{"compound": "rhombohedral TiZrBa2S6", "space_group": "No. 166", "method": "HSE06+SOC", "undoped conductivity over relaxation time (300 K) [×10¹⁸ per Ω m s]": 4e-06}
{"compound": "CuAu-ordered copper indium diselenide", "method": "HSE06+SOC", "undoped conductivity over relaxation time (600 K) [×10¹⁸ per Ω m s]": 0.0078, "undoped conductivity over relaxation time (900 K) [×10¹⁸ per Ω m s]": 0.11}
{"compound": "tetragonal Au2HgF8", "space_group": "No. 124", "method": "r²SCAN+SOC", "undoped conductivity over relaxation time (a, 900 K) [×10¹⁸ per Ω m s]": 4e-05, "undoped conductivity over relaxation time (c, 900 K) [×10¹⁸ per Ω m s]": 7.8e-05}
{"compound": "rhombohedral Bi2TeI", "space_group": "No. 166", "method": "HSE06+SOC", "undoped conductivity over relaxation time (c, 300 K) [×10¹⁸ per Ω m s]": 1.2, "undoped conductivity over relaxation time (c, 600 K) [×10¹⁸ per Ω m s]": 1.4, "undoped conductivity over relaxation time (c, 900 K) [×10¹⁸ per Ω m s]": 1.8}
{"compound": "ZnSb2O6", "space_group": "P42/mnm", "method": "r²SCAN+SOC", "undoped conductivity over relaxation time (a, 900 K) [×10¹⁸ per Ω m s]": 0.00053, "undoped conductivity over relaxation time (c, 900 K) [×10¹⁸ per Ω m s]": 0.00054}
{"compound": "orthorhombic Bi4O4Se3", "space_group": "No. 38", "method": "HSE06+SOC", "undoped conductivity over relaxation time (300 K) [×10¹⁸ per Ω m s]": 2.7e-06}
{"compound": "tetragonal ZnCu2Sr2O2Se2", "space_group": "No. 139", "method": "HSE06+SOC", "undoped conductivity over relaxation time (a, 900 K) [×10¹⁸ per Ω m s]": 5.5e-05, "undoped conductivity over relaxation time (c, 900 K) [×10¹⁸ per Ω m s]": 5.2e-05}
{"compound": "Cd5Te4S", "space_group": "R3m", "method": "HSE06+SOC", "undoped conductivity over relaxation time (c, 600 K) [×10¹⁸ per Ω m s]": 0.00051, "undoped conductivity over relaxation time (c, 900 K) [×10¹⁸ per Ω m s]": 0.013}
{"compound": "tetragonal Hf4Ba5S13", "space_group": "No. 139", "method": "r²SCAN+SOC", "remark": "The undoped crystal's own electrons and holes change the coefficient by 10 μV/K or more up to 10¹⁹ per cm³ at 900 K, and the second set's often at heavier doping and lower temperature too. Those values hang on the gap, and on giving electrons and holes the same relaxation time. r2SCAN usually makes a gap too narrow. HSE06 gives these bands a gap of 1.37 eV", "undoped conductivity over relaxation time (c, 600 K) [×10¹⁸ per Ω m s]": 2.4e-05, "undoped conductivity over relaxation time (c, 900 K) [×10¹⁸ per Ω m s]": 0.00074}
{"compound": "Y3CuSiS7", "space_group": "P63", "method": "r²SCAN+SOC", "undoped conductivity over relaxation time (900 K) [×10¹⁸ per Ω m s]": 2.3e-05}
{"compound": "hexagonal BiAgSeS", "space_group": "No. 186", "method": "r²SCAN+SOC", "remark": "The undoped crystal's own electrons and holes change the coefficient by 10 μV/K or more up to 10¹⁹ per cm³ at 600 K and up to 10²⁰ at 900 K, and the second set's often at heavier doping and lower temperature too. Those values, of which some even have their sign reversed, hang on the gap, and on giving electrons and holes the same relaxation time. r2SCAN usually makes a gap too narrow. HSE06 gives these bands a gap of 0.85 eV", "undoped conductivity over relaxation time (a, 300 K) [×10¹⁸ per Ω m s]": 7.8e-05, "undoped conductivity over relaxation time (c, 300 K) [×10¹⁸ per Ω m s]": 1.1e-05}
{"compound": "Zn3InAlO6", "space_group": "R3m", "method": "r²SCAN+SOC", "undoped conductivity over relaxation time (a, 900 K) [×10¹⁸ per Ω m s]": 8.4e-05, "undoped conductivity over relaxation time (c, 900 K) [×10¹⁸ per Ω m s]": 5.4e-05}
{"compound": "hexagonal Al2AuAgO4", "space_group": "No. 187", "method": "r²SCAN+SOC", "remark": "The undoped crystal's own electrons and holes change the coefficient by 10 μV/K or more up to 10¹⁸ per cm³ at 600 K and up to 10¹⁹ at 900 K, and the second set's often at heavier doping and lower temperature too. Those values hang on the gap, and on giving electrons and holes the same relaxation time. r2SCAN usually makes a gap too narrow. HSE06 gives these bands a gap of 1.36 eV", "undoped conductivity over relaxation time (300 K) [×10¹⁸ per Ω m s]": 1.7e-05}
{"compound": "triclinic NaP15", "space_group": "No. 2", "method": "HSE06+SOC", "undoped conductivity over relaxation time (900 K) [×10¹⁸ per Ω m s]": 3.6e-05}
{"compound": "Sn2P2S6", "space_group": "P21/c", "method": "r²SCAN+SOC", "undoped conductivity over relaxation time (900 K) [×10¹⁸ per Ω m s]": 5.4e-05}
{"compound": "trigonal Mo2WTe4Se2", "space_group": "No. 156", "method": "r²SCAN+SOC", "remark": "The undoped crystal's own electrons and holes change the coefficient by 10 μV/K or more up to 10¹⁹ per cm³ at 600 K and up to 10²⁰ at 900 K, and the second set's often at heavier doping and lower temperature too. Those values, of which some even have their sign reversed, hang on the gap, and on giving electrons and holes the same relaxation time. r2SCAN usually makes a gap too narrow. HSE06 gives these bands a gap of 0.71 eV", "undoped conductivity over relaxation time (c, 300 K) [×10¹⁸ per Ω m s]": 2.6e-07, "undoped conductivity over relaxation time (c, 900 K) [×10¹⁸ per Ω m s]": 0.0040}
{"compound": "monoclinic AuLa2P2O", "space_group": "No. 12", "method": "HSE06+SOC", "undoped conductivity over relaxation time (second, 300 K) [×10¹⁸ per Ω m s]": 0.086}
{"compound": "orthorhombic Sc4O4Se3", "space_group": "No. 38", "method": "HSE06+SOC", "undoped conductivity over relaxation time (600 K) [×10¹⁸ per Ω m s]": 4.3e-05}
{"compound": "orthorhombic PdBa2F6", "space_group": "No. 64", "method": "r²SCAN+SOC", "remark": "The holes are so heavy that they may hop rather than move in bands, which the calculation assumes", "undoped conductivity over relaxation time (900 K) [×10¹⁸ per Ω m s]": 5.7e-06}
{"compound": "hexagonal Al3InTe4", "space_group": "No. 186", "method": "r²SCAN+SOC", "remark": "The undoped crystal's own electrons and holes change the coefficient by 10 μV/K or more up to 10¹⁸ per cm³ at 900 K, and the second set's often at heavier doping and lower temperature too. Those values hang on the gap, and on giving electrons and holes the same relaxation time. r2SCAN usually makes a gap too narrow. HSE06 gives these bands a gap of 1.27 eV", "undoped conductivity over relaxation time (600 K) [×10¹⁸ per Ω m s]": 0.00046, "undoped conductivity over relaxation time (900 K) [×10¹⁸ per Ω m s]": 0.020}
{"compound": "trigonal Mg5SrSb4", "space_group": "No. 164", "method": "HSE06+SOC", "undoped conductivity over relaxation time (600 K) [×10¹⁸ per Ω m s]": 0.0075}
{"compound": "trigonal In2Zn3S6", "space_group": "No. 156", "method": "HSE06+SOC", "undoped conductivity over relaxation time (c, 600 K) [×10¹⁸ per Ω m s]": 0.0023, "undoped conductivity over relaxation time (c, 900 K) [×10¹⁸ per Ω m s]": 0.037}
{"compound": "Cd5OS4", "space_group": "I-4m2", "method": "HSE06+SOC", "undoped conductivity over relaxation time (900 K) [×10¹⁸ per Ω m s]": 0.00016}
{"compound": "orthorhombic Sr4SbNTe", "space_group": "No. 63", "method": "r²SCAN+SOC", "remark": "The undoped crystal's own electrons and holes change the coefficient by 10 μV/K or more up to 10¹⁹ per cm³ at 900 K, and the second set's often at heavier doping and lower temperature too. Those values hang on the gap, and on giving electrons and holes the same relaxation time. r2SCAN usually makes a gap too narrow. HSE06 gives these bands a gap of 1.09 eV", "undoped conductivity over relaxation time (300 K) [×10¹⁸ per Ω m s]": 1.6e-06}
{"compound": "orthorhombic silver(III) oxide", "space_group": "No. 43", "method": "HSE06+SOC", "undoped conductivity over relaxation time (a, 900 K) [×10¹⁸ per Ω m s]": 0.00042, "undoped conductivity over relaxation time (b, 900 K) [×10¹⁸ per Ω m s]": 0.00023, "undoped conductivity over relaxation time (c, 900 K) [×10¹⁸ per Ω m s]": 0.00038}
{"compound": "Bi3InS6", "space_group": "R3m", "method": "HSE06+SOC", "undoped conductivity over relaxation time (c, 600 K) [×10¹⁸ per Ω m s]": 0.00044, "undoped conductivity over relaxation time (c, 900 K) [×10¹⁸ per Ω m s]": 0.0076}
{"compound": "orthorhombic SnGeTe2", "space_group": "No. 62", "method": "r²SCAN+SOC", "remark": "The undoped crystal's own electrons and holes change the coefficient by 10 μV/K or more up to 10¹⁸ per cm³ at 300 K, up to 10¹⁹ at 600 K and up to 10²⁰ at 900 K, and the second set's often at heavier doping and lower temperature too. Those values, of which some even have their sign reversed, hang on the gap, and on giving electrons and holes the same relaxation time. r2SCAN usually makes a gap too narrow. HSE06 gives these bands a gap of 0.47 eV", "undoped conductivity over relaxation time (c, 300 K) [×10¹⁸ per Ω m s]": 0.036, "undoped conductivity over relaxation time (c, 600 K) [×10¹⁸ per Ω m s]": 1.1, "undoped conductivity over relaxation time (c, 900 K) [×10¹⁸ per Ω m s]": 4.0}
{"compound": "ZnTaO3", "space_group": "P-1", "method": "r²SCAN+SOC", "undoped conductivity over relaxation time (best conducting, 900 K) [×10¹⁸ per Ω m s]": 5e-05, "undoped conductivity over relaxation time (second, 900 K) [×10¹⁸ per Ω m s]": 2.7e-05, "undoped conductivity over relaxation time (third, 900 K) [×10¹⁸ per Ω m s]": 8.6e-07}
{"compound": "tetragonal Pt4Ti3Sb4", "space_group": "No. 121", "method": "HSE06+SOC", "undoped conductivity over relaxation time (a, 600 K) [×10¹⁸ per Ω m s]": 1.8e-05, "undoped conductivity over relaxation time (a, 900 K) [×10¹⁸ per Ω m s]": 0.0029, "undoped conductivity over relaxation time (c, 600 K) [×10¹⁸ per Ω m s]": 1.5e-05, "undoped conductivity over relaxation time (c, 900 K) [×10¹⁸ per Ω m s]": 0.0024}
{"compound": "cubic Sc2Ni2O7", "space_group": "No. 227", "method": "HSE06+SOC", "undoped conductivity over relaxation time (900 K) [×10¹⁸ per Ω m s]": 6.6e-05}
{"compound": "Ag3VSe3S", "space_group": "R3m", "method": "HSE06+SOC", "remark": "The electrons are so heavy that they may hop rather than move in bands, which the calculation assumes", "undoped conductivity over relaxation time (900 K) [×10¹⁸ per Ω m s]": 0.0015}
{"compound": "monoclinic Cd2Ba2As3", "space_group": "No. 12", "method": "r²SCAN+SOC", "remark": "The undoped crystal's own electrons and holes change the coefficient by 10 μV/K or more up to 10¹⁹ per cm³ at 600 K and up to 10¹⁹ at 900 K, and the second set's often at heavier doping and lower temperature too. Those values hang on the gap, and on giving electrons and holes the same relaxation time. r2SCAN usually makes a gap too narrow. HSE06 gives these bands a gap of 0.65 eV", "undoped conductivity over relaxation time (best conducting, 300 K) [×10¹⁸ per Ω m s]": 0.0050}